CoCp2 adsorbed on dried amorphous SiO2, with strained, exposed Si and 1.4 free OH per nm² (coverage 0.69 per nm², intact) was studied in r2SCAN+rVV10 (remark: this method missed its lab check; one small patch, and a learned potential made the glass; the surface is metastable, as it has a lower form), where its adsorption energy, defined as E(adsorbate/surface) − E(surface) − E(free adsorbate) equals -0.98 eV.
SbH3 on an otherwise clean Cu(111) surface (coverage 1.14 per nm², intact) was studied in rev-vdW-DF2 (remark: the same calculation in r2SCAN+rVV10 missed its lab check; at best metastable, as a reacted form is lower in r2SCAN+rVV10), where its adsorption energy, defined as E(adsorbate/surface) − E(surface) − E(free adsorbate) equals -0.66 eV.
O2 adsorbed on hydroxylated m-HfO2(-111), 2.3 terminal + 2.3 bridging OH nm⁻² (coverage 0.76 per nm², intact) was studied in r2SCAN+rVV10 (remark: not checked against measurements), where its adsorption energy, defined as E(adsorbate/surface) − E(surface) − E(free adsorbate) equals -0.30 eV.
Within r2SCAN+rVV10, SiBr4 adsorbed on Ru(0001), with a full layer of H in fcc hollows (coverage 0.99 per nm², intact) (remark: not checked against measurements) is found to have an adsorption energy, defined as E(adsorbate/surface) − E(surface) − E(free adsorbate) of -0.53 eV.
HNMe2 adsorbed on bare InP(110) (coverage 0.68 per nm², intact) was studied in rev-vdW-DF2//r2SCAN+rVV10 (remark: the same calculation in r2SCAN+rVV10 missed its lab check), where its adsorption energy, defined as E(adsorbate/surface) − E(surface) − E(free adsorbate) equals -1.28 eV.
Within HSE06-D3//r2SCAN+rVV10, HNMe2 adsorbed on fluorinated rutile TiO2(110), with 5.2 terminal F and 5.2 bridging F per nm² (coverage 0.87 per nm², intact) (remark: not checked against measurements; depends on the slab's thickness; the surface is metastable, as it has a lower form) is found to have an adsorption energy, defined as E(adsorbate/surface) − E(surface) − E(free adsorbate) of -0.81 eV.
Si2H6 on an a-Si3N4 slab with 4.3 NH2 and 4.3 NH per nm² (coverage 0.86 per nm², intact) was studied in ωB97M-V//r2SCAN+rVV10 (remark: not checked against measurements; one small patch, and a learned potential made the glass; the surface is metastable, as it has a lower form), where its adsorption energy, defined as E(adsorbate/surface) − E(surface) − E(free adsorbate) equals -0.58 eV.
H2S adsorbed on Si(110), with one H on each top Si atom (coverage 0.80 per nm², intact) was studied in RPA@PBEsol//r2SCAN+rVV10 (remark: not checked against measurements), where its adsorption energy, defined as E(adsorbate/surface) − E(surface) − E(free adsorbate) equals -0.11 eV.
NH3 on fluorinated α-Al2O3(1-102) with a terminal F coverage of 8.2 nm⁻² and a bridging F coverage of 8.2 nm⁻² (coverage 0.82 per nm², intact) was studied in ωB97M-V//r2SCAN+rVV10 (remark: not checked against measurements; the surface is metastable, as it has a lower form; a bond of the surface opens), where its adsorption energy, defined as E(adsorbate/surface) − E(surface) − E(free adsorbate) equals -1.62 eV.
AlCl3 adsorbed on bare hexagonal La2O3(0001) (coverage 0.83 per nm², intact) was studied in ωB97M-V//r2SCAN+rVV10 (remark: not checked against measurements; counts from the monomer, though the vapour can be largely dimers), where its adsorption energy, defined as E(adsorbate/surface) − E(surface) − E(free adsorbate) equals -3.63 eV.
WF6 adsorbed on amorphous Si2N2O with 1.7 NH2, 3.4 OH and 3.4 NH per nm² (coverage 0.85 per nm², intact) was studied in rev-vdW-DF2//r2SCAN+rVV10 (remark: not checked against measurements; one small patch, and a learned potential made the glass; the surface is metastable, as it has a lower form; a bond of the surface opens), where its adsorption energy, defined as E(adsorbate/surface) − E(surface) − E(free adsorbate) equals -1.04 eV.
an otherwise bare TiN(100) slab with adsorbed methanol (coverage 0.86 per nm², intact) was studied in rev-vdW-DF2 (remark: the same calculation in r2SCAN+rVV10 missed its lab check; the program warned about an electronic state), where its adsorption energy, defined as E(adsorbate/surface) − E(surface) − E(free adsorbate) equals -0.73 eV.
SiH2I2 adsorbate on CoSi2(111), Si-terminated was studied in rev-vdW-DF2 (remark: this method missed its lab check), where its energy of adsorption (negative = exothermic) equals -0.53 eV and its E_form (ref. HI(g), SiH4(g), H2(g)) equals -1.87 eV.
MoCl5 adsorbed on AlN(0001), with NH2 on three in four of the top Al atoms and NH3 on the rest (coverage 1.00 per nm², intact) was studied in r2SCAN+rVV10 (remark: not checked against measurements; the gap nearly closes, so it's sensitive to the cell and method; the slab has an unscreened polarization field; at best metastable, as a reacted form is lower in r2SCAN+rVV10), where its adsorption energy, defined as E(adsorbate/surface) − E(surface) − E(free adsorbate) equals -0.70 eV.
cyclo[C(CH2CH3)(SiI3)CHCHCHCH]* on Ni-terminated δ-Ni2Si(100) (b < a < c setting) was studied in RPBE//rev-vdW-DF2 (remark: the same calculation in rev-vdW-DF2 missed its lab check), where its energy of adsorption (negative = exothermic) equals -0.37 eV and its formation energy ΔEf with respect to gaseous CH4, SiH4, HI and H2 equals 6.19 eV.
Within rev-vdW-DF2, Mo((CH3)3CN)2(N(CH3)2)2 adsorbed on Mo(110) precovered with 3.4 N(CH3)2 per nm² (1.75 nm² cell) (remark: this method missed its lab check on clean surfaces) is found to have an energy of adsorption (negative = exothermic) of -0.53 eV.
Within RPBE//rev-vdW-DF2, SiF3I adsorbed on Si-terminated t-MoSi2(112) (remark: the same calculation in rev-vdW-DF2 missed its lab check) is found to have an energy of adsorption (negative = exothermic) of 0.15 eV and a formation energy ΔEf with respect to gaseous HF, SiH4, HI and H2 of -3.83 eV.
Within r2SCAN+rVV10, AlHMe2 adsorbed on bare Ir(111) (coverage 0.98 per nm², intact) (remark: this method missed its lab check; counts from the monomer, though the vapour can be largely dimers; at best metastable, as a reacted form is lower in r2SCAN+rVV10) is found to have an adsorption energy, defined as E(adsorbate/surface) − E(surface) − E(free adsorbate) of -0.52 eV.
SiCl4 adsorbed on bare WC(0001), ending in W (coverage 1.14 per nm², intact) was studied in rev-vdW-DF2 (remark: the same calculation in r2SCAN+rVV10 missed its lab check; at best metastable, as a reacted form is lower in r2SCAN+rVV10), where its adsorption energy, defined as E(adsorbate/surface) − E(surface) − E(free adsorbate) equals -0.80 eV.
CoCp(CO)2 adsorbed on Ge(100)-(2×1), with one Cl on each dimer atom (coverage 0.78 per nm², intact) was studied in ωB97M-V//r2SCAN+rVV10 (remark: not checked against measurements), where its adsorption energy, defined as E(adsorbate/surface) − E(surface) − E(free adsorbate) equals -0.44 eV.
adsorbed PH3 on the clean p(2×2)-reconstructed Si0.5Ge0.5(100) surface with buckled dimers (coverage 0.82 per nm², intact) was studied in HSE06-D3//r2SCAN+rVV10 (remark: the same calculation in r2SCAN+rVV10 missed its lab check; one random arrangement of the alloy), where its adsorption energy, defined as E(adsorbate/surface) − E(surface) − E(free adsorbate) equals -1.38 eV.
Within rev-vdW-DF2, N2 adsorbate on Al3Ta(110), Al-terminated (remark: this method missed its lab check) is found to have an energy of adsorption (negative = exothermic) of -0.12 eV and a ΔE_form (ref. NH3(g) and H2(g)) of 1.57 eV.
ZrCp(NMe2)3 adsorbed on a free monolayer of h-BN (coverage 0.74 per nm², intact) was studied in rev-vdW-DF2//r2SCAN+rVV10 (remark: not checked against measurements), where its adsorption energy, defined as E(adsorbate/surface) − E(surface) − E(free adsorbate) equals -0.63 eV.
HfCl4 on the bare (111) surface of bixbyite In2O3 (coverage 0.56 per nm², intact) was studied in RPBE-D3//r2SCAN+rVV10 (remark: not checked against measurements; partly dissociated, with a bond stretched by over 18%; at best metastable, as a reacted form is lower in r2SCAN+rVV10), where its adsorption energy, defined as E(adsorbate/surface) − E(surface) − E(free adsorbate) equals -2.26 eV.
O2 on Cl-precovered Rh(111) (4.0 Cl/nm²) (1.01 nm² cell) was studied in optB88-vdW//rev-vdW-DF2 (remark: the same calculation in rev-vdW-DF2 missed its lab check on clean surfaces), where its energy of adsorption (negative = exothermic) equals -1.59 eV.
Within r2SCAN+rVV10//rev-vdW-DF2, cod adsorbed on Si-terminated IrSi(011) (axes b < a < c) (cod: 1,5-cyclooctadiene) (remark: the same calculation in rev-vdW-DF2 missed its lab check) is found to have an energy of adsorption (negative = exothermic) of -2.36 eV and a ΔE_form (ref. CH4(g) and H2(g)) of 6.85 eV.
Within vdW-DF2, F(ads) on bare Pt(111), atomic adsorption (coverage 0.94 per nm²) (remark: the same calculation in r2SCAN+rVV10 missed its lab check) is found to have an adsorption energy, defined as E(adsorbate/surface) − E(surface) − E(free adsorbate) of -2.94 eV and an adsorption energy relative to ½ F2 of -2.03 eV.
atomic O adsorbed on a free monolayer of MoS2, with one top S in 16 missing (coverage 0.72 per nm²) was studied in RPBE-D3//r2SCAN+rVV10 (remark: not checked against measurements), where its adsorption energy, defined as E(adsorbate/surface) − E(surface) − E(free adsorbate) equals -6.72 eV and its adsorption energy relative to ½ O2 equals -3.82 eV.
Within vdW-DF2, SiMe3(OH) adsorbed on bare NiSi(010), in the setting Pnma, whose b is the shortest axis (coverage 0.89 per nm², intact) (remark: not checked against measurements; the thin slab distorts; the surface is metastable, as it has a lower form) is found to have an adsorption energy, defined as E(adsorbate/surface) − E(surface) − E(free adsorbate) of -0.75 eV.